r2SCAN on r2SCAN+rVV10 geometries predicts that an O atom (bonded to H and C; donating an H bond to F) of intact adsorbed EtCOOH on fluorinated m-HfO2(-111) slab with 18.3 F atoms per nm² of surface (coverage = 0.76/nm2) (remark: the surface is metastable, as it has a lower form; a bond of the surface opens) has an atoms-in-molecules (AIM) charge on O in the ground state of -1.21 e, a QTAIM charge of O in the presence of the core hole, including the hole's charge of -0.71 e and a Bader electrons gained by the adsorbate upon core-hole creation (overestimates the charge transfer) of 0.13.